DFT results

barium antimonate (P4/mmm), biaxial ε∥ = -1%, (001) plane
functional: PET-OMAD-S (machine-learned potential)
total energy per atom referenced to zero strain: 2.828 meV per atom
mean biaxial stress (tension positive): -3.256 GPa

Ca₃S₄Sb₂Te₂ (R3̄m), biaxial ε∥ = -0.75%, (0001) plane
functional: rVV10
total energy per atom referenced to zero strain: 0.889 meV per atom
mean biaxial stress (tension positive): -0.711 GPa

high-temperature tetragonal niobium oxyphosphate, biaxial ε∥ = +0.8%, (100) plane
functional: r2SCAN+D3(BJ)-ATM
total energy per atom referenced to zero strain: 1.202 meV per atom
mean biaxial stress (tension positive): 1.961 GPa

beryllium sulfide (P3̄m1), biaxial ε∥ = -2%, (0001) plane
functional: r2SCAN+D3(BJ)
total energy per atom referenced to zero strain: 9.095 meV per atom
mean biaxial stress (tension positive): -4.861 GPa

barium copper sulfide BaCu₂S₂ (I4₁/amd), biaxial ε∥ = -3%, (001) plane
functional: r2SCAN+D3(BJ)
total energy per atom referenced to zero strain: 11.19 meV per atom
mean biaxial stress (tension positive): -2.624 GPa

GaS (R3m), -1.5% biaxial strain in the (0001) plane
functional: PET-OMat-S+D3(BJ) (machine-learned potential)
total energy per atom referenced to zero strain: 4.245 meV per atom
mean biaxial stress (tension positive): -2.169 GPa

GaGeO₃ (P3̄1m), -3.6% [112̄0] uniaxial strain
functional: LDA
total energy per atom referenced to zero strain: 11.32 meV per atom
uniaxial stress σ (positive in tension): -8.148 GPa

AlB2-type scandium diboride, biaxial ε∥ = +1.6%, (0001) plane
functional: PET-OMat-S (machine-learned potential)
total energy per atom referenced to zero strain: 8.312 meV per atom
mean biaxial stress (tension positive): 7.870 GPa

Ba₃O₈Sb₂ (R3̄m), biaxial ε∥ = +1.2%, (0001) plane
functional: LDA
total energy per atom referenced to zero strain: 1.308 meV per atom
mean biaxial stress (tension positive): 1.248 GPa

orthorhombic nickel monosilicide (Pnma), -2% [100] uniaxial strain
functional: GFN1-xTB (tight binding)
remark: doubtful: it relaxed to a cell whose proportions differ from the given one's by over 8%
total energy per atom referenced to zero strain: 1.839 meV per atom
uniaxial stress σ (positive in tension): -1.284 GPa

strontium calcium gallium nitride Sr₂CaGaN₃ (P4/mmm), +1.8% [110]/[001] shear strain
functional: PET-OMat-S (machine-learned potential)
total energy per atom referenced to zero strain: 0.647 meV per atom
stress in shear: 0.640 GPa

yttrium scandium aluminum nitride YScAl₂N₄ (P2/m), biaxial ε∥ = +2.4%, (001) plane
functional: mBEEF
total energy per atom referenced to zero strain: 17.99 meV per atom
mean biaxial stress (tension positive): 11.42 GPa

intermetallic CuPt₄ (I4/m), biaxial ε∥ = +1.6%, (001) plane
functional: PET-MAD-S 1.6 (machine-learned potential)
total energy per atom referenced to zero strain: 3.839 meV per atom
mean biaxial stress (tension positive): 2.467 GPa

sodium indium phosphide Na₃InP₂ (Ibam), biaxial ε∥ = -3%, (001) plane
functional: WC
total energy per atom referenced to zero strain: 4.935 meV per atom
mean biaxial stress (tension positive): -1.081 GPa

BrF₃PdRbTl (Pm), +2% (001) biaxial strain, out-of-plane dimension fixed
functional: r2SCAN
total energy per atom referenced to zero strain: 3.075 meV per atom
mean biaxial stress (tension positive): 1.051 GPa

yttrium bismuth oxide Y₂BiO₂ (I4/mmm), +3% [100] uniaxial strain
functional: HSE06
remark: doubtful
total energy per atom referenced to zero strain: 4.925 meV per atom